Simulation summary

With r2SCAN+rVV10, we obtain for C16H10N4 (space group P-1) a DOS effective mass md* of the conduction band of 2.5 mₑ, an effective density of states for electrons at room temperature of 1e+20 per cm³, an energy separation between the two lowest conduction bands of 0.88 eV, a mh of 4.1 mₑ, a hole DOS effective mass of 5.5 mₑ and a valence-band effective DOS at room temperature of 3.2e+20 per cm³. Calculations on Fe2RhO6 (space group P4_2/mnm) with HSE06 yield a calculated VBM–CBM gap of 0.0 eV. Calculations on RhIrIn2 (space group P4/mmm) with r2SCAN yield an ε1 at 633 nm of 0.16 and an imaginary dielectric function ε2(633 nm) of 16. Calculations on BaZn2F6 (space group C2/m) with r2SCAN shifted to the HSE06 gap yield a direct optical absorption onset E_onset at 1 μm⁻¹ of 8.09 eV, a calculated absorption onset energy minus bandgap of 1.16 eV, a direct optical absorption onset E_onset at 10 μm⁻¹ of 8.52 eV, a direct contribution to the absorption coefficient at 589 nm of 0.00 per μm and a limiting efficiency of a 0.5-micrometre-thick solar cell based on the direct absorption spectrum of 0.0 %. With r2SCAN, we obtain for BaMg2PtIn (space group I4mm) a shortest Mg–Pt distance of 2.74 Å, a shortest Pt–In distance of 2.81 Å and a shortest Ba–Pt distance of 3.50 Å. Calculations on NbCo2Ir (space group Cmcm) with r2SCAN yield an average atomic basin volume of niobium from Bader analysis of 12.0 Å^3, an average atomic basin volume of cobalt from Bader analysis of 11.4 Å^3 and an average atomic basin volume of iridium from Bader analysis of 18.1 Å^3. Calculations on Y5AgS4 (space group C2/m) with r2SCAN yield a shortest Y–S distance of 2.74 Å and a shortest Ag–Y distance of 2.85 Å. With r2SCAN, we obtain for MgTiCo4 (space group F-43m) a m(Mg) of -0.07 Bohr magnetons, a m(Ti) of -0.82 Bohr magnetons and a m(Co) of 1.71 Bohr magnetons. Calculations on K3CaHAs2O8 (space group C2/m) with r2SCAN yield a K 3p orbital occupancy per atom of 6.0, a mean energy of the filled potassium 3p states measured from the valence band edge of -11.24 eV, a H 1s orbital occupancy per atom of 0.4, a mean energy of the filled hydrogen 1s states measured from the valence band edge of -6.57 eV, an As 4s orbital occupancy per atom of 0.5 and a mean energy of the filled arsenic 4s states measured from the valence band edge of -7.77 eV. Calculations on HfFeIr4Zn2 (space group P4/mmm) with r2SCAN yield a C11 of 394 GPa, a C12 of 122 GPa, a C13 of 197 GPa, a C33 of 330 GPa, a C44 of 137 GPa and a C66 of 73.5 GPa. Calculations on cotunnite-type barium dibromide with r2SCAN+rVV10 yield a C44 of 9.4 GPa, a C55 of 12.6 GPa and a C66 of 18.7 GPa. Calculations on InSbS3 (space group Pnma) with GW (G₀W₀@r2SCAN) yield a calculated minimum direct band gap of 2.46 eV, a quasiparticle weight at the valence band maximum of 0.76, a quasi-particle pole strength at the conduction band bottom of 0.79, a calculated SOC-corrected band gap of 2.25 eV and a calculated minimum vertical band gap in the presence of SOC of 2.43 eV. Calculations on ScZrB24 (space group R-3m) with r2SCAN yield a cell volume per atom of 8 Å3/atom. With r2SCAN, we obtain for VCrFeGe (space group F-43m) an average atomic basin volume of vanadium from Bader analysis of 9.9 Å^3, an average atomic basin volume of chromium from Bader analysis of 11.0 Å^3, an average atomic basin volume of iron from Bader analysis of 12.3 Å^3 and an average atomic basin volume of germanium from Bader analysis of 14.7 Å^3. With r2SCAN, we obtain for dicalcium magnesium disilicate (Ca2MgSi2O7) (space group P-42_1m) an average atomic basin volume of calcium from Bader analysis of 12.5 Å^3, an average atomic basin volume of magnesium from Bader analysis of 4.8 Å^3, an average atomic basin volume of silicon from Bader analysis of 2.8 Å^3 and an average atomic basin volume of oxygen from Bader analysis of 16.7 Å^3. Calculations on Yb2RhRuO6 (space group C2/m) with r2SCAN yield a shortest Ru–O distance of 1.98 Å, a shortest Rh–O distance of 2.02 Å and a shortest Yb–O distance of 2.22 Å.